SiC2N4 (Pn-3m), Ir substituting for Si, 1 in 8 | r²SCAN+D3(BJ)-ATM | total spin moment per cell: 1 μ_B | max. atomic spin moment m_s: 0.487 μ_B
RhCo4 (P-6m2), Ru substituting for Rh, 16.7% Ru | DFT-PBEsol | electronic density of states near the Fermi level (within about 0.4 eV): 1.140 states/eV per atom | spin polarization near the Fermi level: -23.66 % | total spin moment per cell: 39.91 μ_B | max. atomic spin moment m_s: 1.733 μ_B